Calculated properties

When an In substitutional on Sr (In_Sr) in Sr6GeO8 in Fm-3m (8.33% In) is calculated with r2SCAN meta-GGA, the lattice constant a is 9.980 Å, the mean distance from the doped site to its 6 nearest neighbours is 2.468 Å and the change in volume per atom is -1.091 %.